Computed values

* CsCrF4 in P-62m: r²SCAN+U effective mass of electrons 1.70 m0
* LaNiZnN in P4/nmm: r²SCAN ΔHf -0.83 eV per atom
* LaBiO4 in P21/c: r²SCAN C46 2.1 GPa
* Ni3Ir3Ga2 in Pmmm: r²SCAN N_3d(EF) of Ni in states/(eV·Ni atom) 0.78, N_5d(EF) of Ir in states/(eV·Ir atom) 0.59, N_4s(EF) of Ga in states/(eV·Ga atom) 0.020, N_4p(EF) of Ga in states/(eV·Ga atom) 0.074